Calculated properties

gaseous Al(NEt2)2, name: bis(diethylamido)aluminium by binary-encounter-Bethe (BEB) theory on Hartree-Fock orbitals with an ωB97M-V threshold (remark: not checked against measurements) → maximum total electron-impact ionization cross section 28.8 Å², electron energy at the ionization cross section maximum 74 eV
gaseous FeF2(CO)4, name: tetracarbonyldifluoroiron by binary-encounter-Bethe (BEB) theory on Hartree-Fock orbitals with an ωB97M-V threshold (remark: not checked against measurements; Hartree-Fock's electronic state may differ from DFT's; a ground state's spin is unsure) → maximum total electron-impact ionization cross section 14.5 Å², electron energy at the ionization cross section maximum 112 eV
gaseous HfCp, name: (cyclopentadienyl)hafnium by binary-encounter-Bethe (BEB) theory on Hartree-Fock orbitals with an ωB97M-V threshold (remark: not checked against measurements; its ionization threshold is unsure; Hartree-Fock's electronic state may differ from DFT's) → maximum total electron-impact ionization cross section 16.7 Å², electron energy at the ionization cross section maximum 62 eV
gaseous HfBr4, name: hafnium tetrabromide by binary-encounter-Bethe (BEB) theory on Hartree-Fock orbitals with an ωB97M-V threshold (remark: not checked against measurements; Hartree-Fock's electronic state may differ from DFT's) → maximum total electron-impact ionization cross section 18.7 Å², electron energy at the ionization cross section maximum 64 eV
gaseous Nb(NMe2)5, name: pentakis(dimethylamido)niobium by binary-encounter-Bethe (BEB) theory on Hartree-Fock orbitals with an ωB97M-V threshold (remark: not checked against measurements; Hartree-Fock's electronic state may differ from DFT's) → maximum total electron-impact ionization cross section 44.2 Å², electron energy at the ionization cross section maximum 76 eV
gaseous HfCl3(StBu), name: (tert-butanethiolato)trichlorohafnium by binary-encounter-Bethe (BEB) theory on Hartree-Fock orbitals with an ωB97M-V threshold (remark: not checked against measurements; Hartree-Fock's electronic state may differ from DFT's) → maximum total electron-impact ionization cross section 25.8 Å², electron energy at the ionization cross section maximum 72 eV
gaseous BH3(PMe3), name: trihydrido(trimethylphosphine)boron by binary-encounter-Bethe (BEB) theory on Hartree-Fock orbitals with an ωB97M-V threshold (remark: not checked against measurements) → maximum total electron-impact ionization cross section 15.0 Å², electron energy at the ionization cross section maximum 70 eV
gaseous Si5H12, name: neopentasilane by binary-encounter-Bethe (BEB) theory on Hartree-Fock orbitals with an ωB97M-V threshold (remark: not checked against measurements) → maximum total electron-impact ionization cross section 21.4 Å², electron energy at the ionization cross section maximum 58 eV
gaseous C2H6, name: ethane by binary-encounter-Bethe (BEB) theory on Hartree-Fock orbitals with an ωB97M-V threshold → maximum total electron-impact ionization cross section 6.13 Å²
gaseous PH2(vinyl), name: vinylphosphine by binary-encounter-Bethe (BEB) theory on Hartree-Fock orbitals with an ωB97M-V threshold (remark: not checked against measurements) → maximum total electron-impact ionization cross section 9.15 Å², electron energy at the ionization cross section maximum 66 eV
gaseous RhCl, name: rhodium monochloride by binary-encounter-Bethe (BEB) theory on Hartree-Fock orbitals with an ωB97M-V threshold (remark: not checked against measurements; Hartree-Fock's electronic state may differ from DFT's) → maximum total electron-impact ionization cross section 9.35 Å², electron energy at the ionization cross section maximum 71 eV
gaseous AlCl, name: aluminium monochloride by binary-encounter-Bethe (BEB) theory on Hartree-Fock orbitals with an ωB97M-V threshold (remark: not checked against measurements) → maximum total electron-impact ionization cross section 6.76 Å², electron energy at the ionization cross section maximum 56 eV